DFT results

Q: What does r2SCAN+rVV10 give for BaSiP<sub>2</sub> in No. 15?
A: The energy above hull is 0.0 meV/atom, the cohesive energy is 4.43 eV/atom and the density is 3.85 g/cm³.

Task: estimate the r²SCAN result for Ir<sub>2</sub>Rh<sub>3</sub>Ca<sub>2</sub>B<sub>4</sub> in No. 69.
Answer: field gradient Vzz (Ca) -2.82 ×10²¹ V/m², field gradient's asymmetry (Ca) 0.84, quadrupole coupling size (Ca) 2.78 MHz, highest NQR line (Ca) 0.551 MHz, field gradient Vzz (B) 0.71 ×10²¹ V/m² and field gradient's asymmetry (B) 0.39

Q: What does r²SCAN give for Ti2MnRh2CuAl2 in P-4m2?
A: The interband ε2 (3 eV) is 20 and the interband ε2 (5 eV) is 11.

Q: What does r²SCAN give for Pd<sub>2</sub>Ge in No. 62?
A: The field gradient Vzz (Ge) is -4.13 ×10²¹ V/m², the field gradient's asymmetry (Ge) is 0.22, the quadrupole coupling size (Ge) is 19.6 MHz and the highest NQR line (Ge) is 3.25 MHz.